Formula, Symmetry, Case, observed, Method, Result
PtAg, #187, -, -, DFT (PBE), cell length a 2.811 Å; lattice parameter c 4.808 Å; mass density 15.29 g/cc; average nearest-neighbour interatomic distance 2.811 Å; average distance between Pt and its 12 nearest neighbours 2.856 Å
InAlS₃, #161, "Ti_{In} defect, substitution level 1/6", -, DFT (PBEsol), cell length a 6.269 Å; lattice parameter c 16.74 Å; mean dopant–neighbour distance over the 6 closest atoms 2.465 Å; relative change in mean atomic volume -1.312 %
Fe2GeSi, P-6m2, "Sn substituting for Si (site 1 of 3), 1 in 9", -, DFT (PBEsol), cell length a 4.879 Å; lattice parameter c 7.810 Å; mean dopant–neighbour distance over the 6 closest atoms 2.506 Å; relative change in mean atomic volume 2.144 %
LiAl₅O₈, #53, -, LiAl5O8 (spinel): density 3.606 g/cm³, DFT (PBEsol), cell length a 5.632 Å; unit-cell parameter b 5.587 Å; lattice parameter c 7.896 Å; mass density 3.607 g/cc; average nearest-neighbour interatomic distance 1.828 Å; average distance between Li and its 6 nearest neighbours 2.021 Å
Mg₂Cd₄S₅Se, #156, "In_{Mg} defect (next to 1 S and 3 Se), substitution level 1/6", -, DFT (PBE), cell length a 4.197 Å; lattice parameter c 20.54 Å; mean dopant–neighbour distance over the 4 closest atoms 2.717 Å; relative change in mean atomic volume 1.657 %
Hf3C2N, I4/mmm, "W substituting for Hf (next to 2 C and 4 N), 1 in 15", -, DFT (PBEsol), cell length a 3.226 Å; lattice parameter c 13.65 Å; mean dopant–neighbour distance over the 6 closest atoms 2.268 Å; relative change in mean atomic volume -1.107 %
CuGaSSe, P3m1, -, -, DFT (PBEsol), cell length a 3.867 Å; lattice parameter c 6.321 Å; mass density 4.957 g/cc; average nearest-neighbour interatomic distance 2.308 Å; shortest nearest-neighbor distance 2.263 Å
WSiGe, P3212, -, -, DFT (PBEsol), cell length a 4.679 Å; lattice parameter c 6.690 Å; mass density 11.17 g/cc; average nearest-neighbour interatomic distance 2.602 Å; shortest nearest-neighbor distance 2.602 Å
Mg₃AsSb, #25, "Ge_{Sb} defect, Ge doping level: 12.5%", -, r2SCAN meta-GGA, cell length a 4.316 Å; unit-cell parameter b 4.612 Å; lattice parameter c 6.524 Å; mean dopant–neighbour distance over the 6 closest atoms 2.689 Å; relative change in mean atomic volume -1.368 %
stannite Cu₂ZnSnSe₄, -, "Pt_{Cu} defect, Pt doping level: 25%", -, DFT (PBEsol), cell length a 5.663 Å; lattice parameter c 11.52 Å; mean dopant–neighbour distance over the 4 closest atoms 2.446 Å; relative change in mean atomic volume 1.659 %
TiHf₂NbC₄, #2, "Cl_{C} defect (next to 3 Hf, 1 Nb and 2 Ti), substitution level 1/16", -, r2SCAN meta-GGA, cell length a 3.224 Å; unit-cell parameter b 5.604 Å; lattice parameter c 5.599 Å; mean dopant–neighbour distance over the 6 closest atoms 2.508 Å; relative change in mean atomic volume 3.015 %
BaSrRu₂O₆, #38, "Cl_{O} defect (site 2 of 4), substitution level 1/18", -, DFT (PBE), cell length a 7.777 Å; unit-cell parameter b 3.273 Å; lattice parameter c 10.60 Å; mean dopant–neighbour distance over the 2 closest atoms 2.275 Å; relative change in mean atomic volume 4.338 %
As₂Se₃, -, 2D slab, -, DFT (PBEsol), cell length a 4.150 Å; unit-cell parameter b 12.01 Å; thickness between the outermost atoms 2.931 Å
ThTc₂Si₂, #139, "Ga_{Si} defect, +1.6% biaxial strain in the (001) plane (indexed on the ordered cell), 1 in 10", -, DFT (PBEsol), cell length a 4.259 Å; lattice parameter c 9.671 Å; mean dopant–neighbour distance over the 5 closest atoms 2.510 Å; relative change in mean atomic volume 0.381 %
Fe₂CoNi₃B₆, #38, "Pd_{Ni} defect (site 2 of 2), substitution level 1/6", -, DFT (PBEsol), cell length a 3.016 Å; unit-cell parameter b 8.655 Å; lattice parameter c 7.318 Å; mean dopant–neighbour distance over the 7 closest atoms 2.203 Å; relative change in mean atomic volume 2.731 %
ZrSnS₄, #164, -, -, r2SCAN+D3(BJ), cell length a 3.667 Å; lattice parameter c 11.76 Å